Calculated properties

| Formula | Symmetry | Case | Theory | Result |
|---|---|---|---|---|
| Ca3 Fe1 N3(001) | No. 63 | d_slab = 5.0 Å | PBEsol+SOC | workfunction 2.7 eV |
| V2MnPd8 | C2/m | - | SevenNet-l3i5 (machine-learned potential) | lowest Γ-point phonon frequency excluding acoustic modes (imaginary reported as negative) 64.31 cm-1 |
| Ge2 Hf1 Rh3 | No. 194 | neutral point defect Hf_{Rh} (14-fold site), supercell size: 36 atoms | DFT (r2SCAN) | mean outward NN displacement Δr around the defect 0.045 angstrom; largest displacement magnitude among host-lattice atoms 0.108 angstrom |
| Re2 S1 Te3 | No. 2 | sheet, 1-layer | HSE06+D3 | theoretical lowest direct bandgap 1.755 eV |
| Hg2 Se3 Te1 Zn2 | No. 115 | - | HISS | theoretical E_gap (HOMO-LUMO) 0.867 eV |
| copper indium telluride (CuInTe2) | No. 160 | neutral point defect Te_{In}, supercell size: 28 atoms | DFT (r2SCAN) | density of states N(E) averaged over approximately EF ± 0.4 eV 0.255 states/eV per atom |
| Ba2 F6 Mg1 | - | (100) film, ≈8-Å-thick layer with the outermost F substituted by Br, indices in the ordered crystal's lattice basis | hybrid DFT (HSE06) | ionization potential 7.4 eV |
| Ca3Cu2Ni2As4 | P-3m1 | - | DFT-PBEsol | density of states N(E) averaged over approximately EF ± 0.4 eV 0.376 states/eV per atom |